V2Te9 [C2/c] was studied in r²SCAN+D3(BJ), where its lattice constant a equals 11.30 Å, its b-axis length equals 13.53 Å, its unit-cell parameter c equals 8.901 Å, its density equals 6.131 g/cm^3, its nearest-neighbor distance averaged over all atoms equals 2.731 Å and its β (conventional cell) equals 95.30 degrees.

Within r2SCAN, Zr2TiPd2Ni2As4 [Pm] (+1.5% biaxial strain in the (001) plane) is found to have a lattice constant a of 6.557 Å, a b-axis length of 3.894 Å, a unit-cell parameter c of 7.290 Å, a density of 7.676 g/cm^3, a nearest-neighbor distance averaged over all atoms of 2.481 Å and a minimum distance from Ni to its nearest neighbors of 2.379 Å.

Within r2SCAN, CrNi8 [I4/mmm] is found to have a lattice constant a of 7.447 Å, a unit-cell parameter c of 3.492 Å, a density of 8.943 g/cm^3 and a nearest-neighbor distance averaged over all atoms of 2.463 Å.

Sr₃Ga₃Ge₂TaO₁₄ [P321] (biaxial ε∥ = +3%, (0001) plane) was studied in HSE06, where its lattice constant a equals 8.670 Å, its unit-cell parameter c equals 5.006 Å, its density equals 5.209 g/cm^3, its nearest-neighbor distance averaged over all atoms equals 1.897 Å, its minimum distance from Ge to its nearest neighbors equals 1.710 Å and its d_max from Ge to its first coordination shell equals 1.774 Å.